{"formula": "Si-I", "case": "O_{i}-C_{i} pair, net spin moment: 1 μB for charge +1, 0 μB for charge 0", "xc": "HISS", "remark": "this method missed its lab check", "transition level above valence band (+1/0) [eV]": 0.58, "transition level below conduction band (+1/0) [eV]": 0.85}
{"formula": "cubic SrTiO3", "sg": "#221", "case": "Na_{Sr}", "xc": "DD-RSH-CAM", "remark": "this method missed its lab check", "transition level above valence band (+1/-1) [eV]": 1.15, "transition level below conduction band (+1/-1) [eV]": 3.12}
{"formula": "zinc-blende GaP", "case": "Ga_{i}, ground-state structure at each charge state q", "xc": "hybrid DFT (HSE06)", "remark": "not checked against measurements", "transition level above valence band (+3/+2) [eV]": 0.24, "pressure coefficient of the transition level's height above the valence band (+3/+2) [meV/GPa]": -14, "pressure coefficient of the transition level's depth below the conduction band (+3/+2) [meV/GPa]": -7}
{"formula": "ordered Sc0.125Al0.875N", "sg": "#8", "case": "Ta_{i}, chemically ordered alloy", "xc": "DD-RSH-CAM", "remark": "a lower state may be missing; spin-orbit coupling matters here, and is left out; less sure for a partly filled d or f shell; this method missed its lab check", "transition level above valence band (+1/0) [eV]": 4.65, "transition level below conduction band (+1/0) [eV]": 1.36, "transition level above valence band (0/-2) [eV]": 5.13, "transition level below conduction band (0/-2) [eV]": 0.88}
{"formula": "Al adatom on a freestanding 2H-MoTe2 monolayer", "xc": "hybrid DFT (HSE06)", "remark": "such values missed their lab check", "transition level above valence band (+1/0) [eV]": 0.92, "transition level below conduction band (+1/0) [eV]": 0.65, "transition level relative to the vacuum level (+1/0) [eV]": -4.29}
{"formula": "h-BN (monolayer, free-standing), defect: CH3_N", "xc": "r2SCAN+rVV10", "remark": "the carrier is lower when delocalised; one charge is never the lowest in HSE06 (negative U); such values missed their lab check", "transition level above valence band (+2/+1) [eV]": -1.49, "transition level relative to the vacuum level (+2/+1) [eV]": -7.53}
{"formula": "3C-SiC", "sg": "F-43m", "case": "Ti on C's site", "xc": "G0W0 from r2SCAN + r2SCAN relaxation energies", "remark": "less sure for a partly filled d or f shell; a lower state may be missing; not converged with the cell's size; not checked against measurements", "transition level above valence band (+2/+1) [eV]": 1.78, "transition level above valence band (+1/0) [eV]": 2.18, "experiment": "SiC (4H, P63mc): defect level below the conduction band 0.17 eV (for Ti, donor)"}
{"formula": "cubic diamond (C)", "case": "Pt_{C}", "xc": "r2SCAN with HSE06 band edges", "remark": "spin-orbit coupling matters here, and is left out; less sure for a partly filled d or f shell; an unsure finite-size correction; the host's gap may be too narrow", "transition level above valence band (+2/+1) [eV]": 1.39, "transition level below conduction band (+2/+1) [eV]": 3.91}